{"formula": "bare Rh(111) slab", "case": "surface Rh atom (bonded to 9 Rh, and to Mo of the adsorbate; 0.1 Å above the adsorbate-free surface's top heavy atom) beside the adsorbed product of the step MoF6 → MoF5* + F*, coverage 1.01 per nm²", "xc": "RPBE ΔSCF on r2SCAN+rVV10 geometries", "remark": "its lab check passed, but had no case like this; the product may have lower forms", "Rh 3d5/2 core-level binding energy relative to E_F (calibrated against one experimental peak) [eV]": 307.59, "XPS chemical shift of Rh 3d5/2 from the substrate component [eV]": 0.37}